DFT results

When the (112) surface of Ba2CuWO6 (space group I4/mmm, No. 139) (terminated by a half-occupied layer of O, with O and Ba2CuWO2 beneath, from the bulk band edges) is calculated with hybrid DFT (HSE06), the E_vac − E_VBM is 7.05 eV.
We ran r2SCAN+rVV10 on the (001) surface of Ba5SiO4Br6 (space group C2/c) (ending in half a plane of Br over Ba, from the bulk band edges) and found that its electron affinity χ is 0.67 eV.
We ran r2SCAN with HSE06 band edges on La on Ca's site in CaZn(CO3)2 (space group R-3) and found that its ε(1+/1-) − Ev is 5.06 eV and its Ec − ε(1+/1-) is 1.12 eV.
When Al on Mg's site in BaMg2P2 (space group P-3m1) (in the growth that favours it most) is calculated with r2SCAN+rVV10 with HSE06 band edges, the defect formation energy of the +1 charge state for EF at the valence band edge is -1.28 eV and the defect formation energy of the 0 charge state for EF at the valence band edge is 0.48 eV.
We ran hybrid DFT (HSE06) on a Na atom occupying a Ca lattice site in cubic perovskite CsCaF3 (remark: further charges may be stable) and found that its ε(0/1-) − Ev is 1.20 eV and its Ec − ε(0/1-) is 8.04 eV.
We ran DFT (r2SCAN) on the (110) surface of MgHf3N4 (space group Pm-3m, No. 221) (terminated by a half-occupied layer of Hf2N2, with MgHfN2 beneath) and found that its shift of the outer Hf atoms toward the vacuum, relative to the slab midplane is -0.24 Å and its shift of the outer N atoms toward the vacuum, relative to the slab midplane is -0.09 Å.
We ran DFT (r2SCAN) on the (001) surface of YCo2Si (space group Cmcm) (ending in YCo2Si over YCo2Si) and found that its vacuum work function is 3.80 eV.
When HfHSeI (space group R3m) is calculated with r2SCAN+rVV10, the monolayer thickness excluding van der Waals radii is 3.79 Å, the relaxation strain of the exfoliated layer is 0.0 %, the interlayer distance in the bulk crystal is 7.07 Å and the shortest interlayer contact is 3.91 Å.
When the (100) surface of ordered Mg0.75Hg0.25S (space group Pmn2_1, No. 31) (MgHgS2-terminated, with Mg2S2 beneath, from the bulk band edges) is calculated with hybrid DFT (HSE06), the electron affinity χ is 3.84 eV.
When the (100) surface of TiSe3 (space group P2_1/m, No. 11) (Se-terminated, with Ti beneath, from the bulk band edges) is calculated with hybrid DFT (HSE06), the E_vac − E_VBM is 4.88 eV.
When the (103) surface of MgMn2Se3 (space group Immm, No. 71) (MgMn2Se3-terminated, with MgMn2Se3 beneath) is calculated with DFT (r2SCAN), the site-projected magnetic moment of the outermost Mn atoms is 4.36 μ_B.
When Sr at infinite dilution in YSi2 (space group P6/mmm, No. 191) is calculated with DFT (r2SCAN) (remark: it replaces Y), the solution energy referenced to the solute chemical potential at saturation is 0.23 eV and the relaxation volume ΔV_rel is 8.5 Å³ per solute atom.